DFT results

Calculations on the I2 stacking fault on (0001) in hexagonal gallium mononitride in P63mc, #186 (hole concentration 10×10²⁰ cm⁻³) with DFT (r2SCAN) (remark: not checked against measurements) yield a fault energy per unit area of 52.0 mJ/m².
Calculations on intralayer Se_i in freestanding 1L-WSe2 (2H, biaxial strain ε = +2%) with r²SCAN+rVV10 + SOC (remark: such values missed their lab check) yield a (2+/+) thermodynamic transition level above the valence band edge of -0.55 eV, a (2+/+) thermodynamic transition level below the conduction band edge of 1.72 eV and a (+2/+1) charge transition level relative to the vacuum level of -5.72 eV.
With LAK on r²SCAN geometries, we obtain for a Zn atom (bonded to 4 O; 2.76 Å from the defect) at an O vacancy holding one H (charge +1; as H on metal; the missing O was bonded to 1 In, 1 Ga and 2 Zn; nearest metals Ga at 1.8 Å, Zn at 2.0 Å, In at 2.1 Å, Zn at 2.7 Å and Zn at 3.0 Å) in amorphous In-Ga-Zn oxide (In:Ga:Zn = 5:1:6) (remark: such values missed their lab check; a learned potential made the glass) a ⁶⁷Zn C_Q of 26.0 MHz.
Calculations on vacant O site in amorphous In–Ga–Zn oxide (In:Ga:Zn = 1:2:1) (N = 171 atoms, sample 2) with HSE06 (relaxed in HSE06) (remark: a learned potential made the glass; not checked against measurements; the RPA puts such levels lower in energy; corrected for the glass's own relaxation) yield an E_CBM − ε(+2/0), each charge state in its own ground-state site of -0.17 eV.